Computed values

DFT-PBEsol run on LiYAuIn [No. 216], at the lattice parameters of LiYAuAl finished: calculated minimum vertical band gap = 1.206 eV